Simulation summary

rVV10 gives a sheet of WNbS3Se (space group P21/m, no. 11) (1 layer thick) a density of states N(E) averaged over approximately EF ± 0.2 eV of 0.470 states/eV per atom. mBEEF gives the (010) surface of MnFeGe (space group Pmmn) (5.7 Å film) a magnetic moment per atom of 2.16 μB per atom.